Heusler Pd₂MnGe, (111)-oriented surface by r2SCAN → electron work function 4.84 eV
GdCo₃B₂ (space group P6/mmm), (112̄2)-oriented surface by r2SCAN → electron work function 3.75 eV
ScRuB₂ (space group Pnma), (201)-oriented surface by r2SCAN → electron work function 3.92 eV
Mn₂Fe₃Al₃ (space group Immm), (112)-oriented surface by r2SCAN → electron work function 4.24 eV